DFT results

formula & system & method & remark & result \\
\hline
clean Ru(0001) & reaction Hf(NMe2)4 → C8H23HfN4* + H* (by C-H scission; Hf(NMe2)4 = tetrakis(dimethylamido)hafnium) at a full inhibitor layer of butanethiol (bound by BuSH → C4H9S* + ½ H2; 5.7 per nm²), less one molecule per cell,, surface cell area 1.57 nm², p = 10 Pa & transition-state theory on optB88-vdW//r²SCAN+rVV10 & not checked against measurements; an unconfirmed saddle; with estimated vibrations & Arrhenius activation energy of the reaction from the adsorbed state at 250 °C 2.13 eV; log k (base 10, k in s⁻¹) for the surface reaction from the adsorbed state at 250 °C -11.9; log10 of the reactive sticking probability at 250 °C -23.1 \\
clean Mo(110) & etch step Cl2(g) → 2 Cl (each on 3 Mo) (Cl2 breaking its Cl-Cl bond), surface unit cell of 1.12 nm² & RPBE//r²SCAN+rVV10 & not checked against measurements & reaction energy with the separated reactants as the zero of energy -5.11 eV \\
a-InGaZnO4 (low density, 5.53 g/cc) & O atom (bonded to 2 In and 1 Zn; 2.86 Å from the defect) at an O vacancy (charge +2; the missing O was bonded to 3 In and 1 Ga; nearest metals Ga at 2.1 Å, In at 2.4 Å, In at 2.4 Å, In at 2.6 Å and In at 3.1 Å) & DFT (r2SCAN) & not checked against measurements; a learned potential made the glass; without the cell's charged background, about 0.2 eV higher per unit of positive charge; with the core hole its sign may differ & initial-state O 1s core-level binding energy shift relative to the O average in the defect-free film 0.47 eV; initial-state chemical shift of the O 1s XPS binding energy from the same atom's defect-free value 0.62 eV \\
one Cu atom on free-standing graphene with a six-atom hole (one ring) whose 6 rim atoms each carry one F & at the transition state for passing through & r²SCAN+rVV10 & - & structural deformation energy of the sheet 2.38 eV \\
the reaction OOH* → OH* + O* on Ir(111) & - & harmonic transition-state theory on rev-vdW-DF2 & this method missed its lab check on barriers; no saddle was found on the path & base-10 logarithm of the per-site reverse rate constant in s⁻¹ at 300 °C and unit coverages -8.1 \\
amorphous TiO2 with 4.1×10¹⁴ OH/cm² & reaction Ru(tmm)(CO)3 → Ru(tmm)(CO)2* + CO (Ru(tmm)(CO)3 = tricarbonyl(trimethylenemethane)ruthenium) at a full inhibitor layer of butylphosphonic acid (bound by BuPO3H2 + OH* → PC4H10O3* + H2O; 3.4 per nm²), surface cell area 1.46 nm², p = 10 Pa & transition-state theory on optB88-vdW//r²SCAN+rVV10 & not checked against measurements; one patch of a glass that a learned potential made; with estimated vibrations & log10 of the net turnover frequency in s⁻¹ at 150 °C, neglecting competing reactions -18.1; log10 of the net turnover frequency in s⁻¹ at 250 °C, neglecting competing reactions -14.8; log10 of the net turnover frequency in s⁻¹ at 350 °C, neglecting competing reactions -12.6 \\
a-In–Ga–Zn–O with cation ratio In:Ga:Zn = 3:1:2 & O atom (neighbours Ga at 1.86 Å (which has 5 O), Zn at 1.96 Å (4 O), In at 2.08 Å (6 O); 2.16 Å from the defect) at an O vacancy (charge +2; the missing O was bonded to 2 In and 1 Ga; nearest metals In at 2.2 Å, In at 2.5 Å, Ga at 3.0 Å, Ga at 3.1 Å and In at 3.3 Å) & LAK on r²SCAN geometries & such values missed their lab check; a learned potential made the glass; includes a lasting rearrangement of the glass & ¹⁷O quadrupolar coupling constant C_Q 3.31 MHz; η (EFG) 0.55 \\
gaseous RuH2F2 & name: difluorodihydridoruthenium & ωB97M-V//ωB97X-D3(BJ) & the singlet is spin-contaminated, so the true gap is probably about twice this & electronic energy difference (singlet minus triplet) 0.39 eV \\